{"formula": "TiTaCN", "sg": "R3m", "case": "neutral point defect V_Ti, 28-atom cell", "xc": "r²SCAN", "DOS within ~0.4 eV of EF [states/eV per atom]": 0.245}
{"formula": "CoAg", "sg": "P4/mmm", "xc": "RPBE", "DOS within ~0.4 eV of EF [states/eV per atom]": 1.016, "spin polarization around the Fermi energy [%]": -72.79, "maximum atom-resolved spin moment [μ_B]": 1.814}
{"formula": "Pt2Si3", "sg": "P63/mmc", "xc": "PBE", "DOS within ~0.4 eV of EF [states/eV per atom]": 0.294}
{"formula": "NbTiS4", "sg": "P-6m2", "case": "neutral point defect V_Nb, 24-atom cell", "xc": "PBE", "DOS within ~0.4 eV of EF [states/eV per atom]": 0.489}
{"formula": "ordered PtS0.25Se0.75Te", "sg": "P3m1", "case": "neutral point defect Se_i, 36-atom cell", "xc": "PBE+D3(BJ)", "DOS within ~0.4 eV of EF [states/eV per atom]": 0.359}
{"formula": "HfWN", "sg": "P31m", "xc": "LDA", "DOS within ~0.4 eV of EF [states/eV per atom]": 0.316}
{"formula": "Y3SbP2", "sg": "Immm", "xc": "r²SCAN+rVV10", "DOS within ~0.4 eV of EF [states/eV per atom]": 0.127}
{"formula": "NaCu2", "sg": "Fd-3m", "case": "La substituting for Na, 1 in 8", "xc": "LDA", "DOS within ~0.4 eV of EF [states/eV per atom]": 0.345}
{"formula": "ordered Pt2Si0.75Ge0.25", "sg": "P4/mmm", "xc": "r²SCAN+D3(BJ)-ATM", "DOS within ~0.4 eV of EF [states/eV per atom]": 0.251, "mixing energy relative to Pt2Si and Pt2Ge in the I4/mmm structure [meV/atom]": 3.340}
{"formula": "RuNiCu2Al4", "sg": "Cmmm", "xc": "PBE", "DOS within ~0.4 eV of EF [states/eV per atom]": 0.390, "G_VRH [GPa]": 67.35, "VRH-averaged elastic modulus E [GPa]": 176.0}
{"formula": "La2ScS3", "sg": "Immm", "xc": "PBE", "DOS within ~0.4 eV of EF [states/eV per atom]": 0.536, "mixing energy relative to LaS and ScS in the Fm-3m structure [meV/atom]": 80.38}
{"formula": "V2MnFe", "sg": "P4/mmm", "xc": "PBE", "DOS within ~0.4 eV of EF [states/eV per atom]": 0.899, "spin polarization around the Fermi energy [%]": 33.13, "maximum atom-resolved spin moment [μ_B]": 0.923}
{"formula": "ordered Sn0.25Ge0.625Si0.125", "sg": "R3m", "case": "neutral point defect V_Si, 32-atom cell", "xc": "r²SCAN", "DOS within ~0.4 eV of EF [states/eV per atom]": 0.174}
{"formula": "WGeSi", "sg": "Cmcm", "case": "point defect As_Si, 1 in 12", "xc": "PBEsol", "DOS within ~0.4 eV of EF [states/eV per atom]": 0.221}
{"formula": "Ti2Sn", "sg": "P63/mmc", "case": "point defect In_Sn, 25% In", "xc": "r²SCAN", "DOS within ~0.4 eV of EF [states/eV per atom]": 0.772}
{"formula": "Ti2SiGe", "sg": "C2/m", "case": "neutral Si-on-Ge antisite, under +2.4% of biaxial strain in the (001) plane (on the ordered crystal's own axes), 36-atom cell", "xc": "PBE", "DOS within ~0.4 eV of EF [states/eV per atom]": 0.614}
{"formula": "Pt2Al3", "sg": "P-3m1", "case": "neutral Pt interstitial, 30-atom cell", "xc": "PBE", "remark": "doubtful", "DOS within ~0.4 eV of EF [states/eV per atom]": 0.201}
{"formula": "BaAl2P2", "sg": "P63/mmc", "xc": "LDA", "DOS within ~0.4 eV of EF [states/eV per atom]": 0.118}
{"formula": "Zr2CSn MAX phase", "sg": "P63/mmc", "case": "point defect Sc_Zr, 6.25% Sc", "xc": "PBE", "DOS within ~0.4 eV of EF [states/eV per atom]": 0.387}
{"formula": "Hf2ZrAl", "sg": "Pmm2", "case": "Ti substituting for Al, 25% Ti", "xc": "LDA", "DOS within ~0.4 eV of EF [states/eV per atom]": 0.992}
{"formula": "RuNbO4", "sg": "Cmmm", "case": "point defect Cl_O (next to 2 Nb and 1 Ru), 1 in 16", "xc": "PW91", "DOS within ~0.4 eV of EF [states/eV per atom]": 0.546}
{"formula": "hcp aluminium", "case": "(10-10) surface, 7.4 Å film", "xc": "PBE", "DOS within ~0.4 eV of EF [states/eV per atom]": 0.476}
{"formula": "Ge2Si3C3Sn2", "sg": "P3m1", "case": "neutral Si-on-C antisite (site 2 of 3), 30-atom cell", "xc": "PBE", "DOS within ~0.4 eV of EF [states/eV per atom]": 0.106}
{"formula": "δ-tungsten mononitride", "xc": "SCAN", "DOS within ~0.4 eV of EF [states/eV per atom]": 0.499}
{"formula": "Ag5Pb2O6", "sg": "P-31m", "case": "point defect In_Pb, 16.7% In", "xc": "r²SCAN", "DOS within ~0.4 eV of EF [states/eV per atom]": 0.078}
{"formula": "Li2PdAl", "sg": "F-43m", "case": "neutral point defect V_Li (next to 4 Al and 4 Li), 64-atom cell", "xc": "PBEsol", "DOS within ~0.4 eV of EF [states/eV per atom]": 0.386}
{"formula": "HfMoSi2C4", "sg": "P3m1", "case": "neutral C vacancy (next to 1 Mo and 3 Si), 32-atom cell", "xc": "PBEsol", "remark": "doubtful", "DOS within ~0.4 eV of EF [states/eV per atom]": 0.233}
{"formula": "ordered Zr0.5Ti0.5N", "sg": "P4/mmm", "case": "neutral point defect V_N (next to 4 Ti and 2 Zr), under +1.5% of biaxial strain in the (001) plane, 32-atom cell", "xc": "r²SCAN", "DOS within ~0.4 eV of EF [states/eV per atom]": 0.405}
{"formula": "Li5ScN2Te", "sg": "P4/mmm", "case": "Hg substituting for Sc, 1 in 4", "xc": "LDA", "remark": "doubtful", "DOS within ~0.4 eV of EF [states/eV per atom]": 0.156}
{"formula": "ZrSSe", "sg": "P63mc", "case": "neutral point defect Se_i, 24-atom cell", "xc": "rev-vdW-DF2", "DOS within ~0.4 eV of EF [states/eV per atom]": 0.340}
{"formula": "ordered Zr0.5Ti0.5SeTe", "sg": "Pm", "xc": "PBE+D3(BJ)", "DOS within ~0.4 eV of EF [states/eV per atom]": 0.372}
{"formula": "A15 V3Ir", "xc": "PBEsol+SOC", "DOS within ~0.4 eV of EF [states/eV per atom]": 0.867}